| Crystal | Symmetry | Theory | Magnetization [T] | Spin polarization at EF [%] |
|---|---|---|---|---|
| AcOPTc | P4/nmm | r2SCAN | 0.050 | -26 |
| Mg3CrAu12 | P4/mmm | r2SCAN | 0.19 | 6 |
| Rb3S6U2Y | C2/m | r²SCAN+rVV10 | 0.21 | 100 |
| Ag3Br2F6Tc | C2/m | r2SCAN | 0.11 | 97 |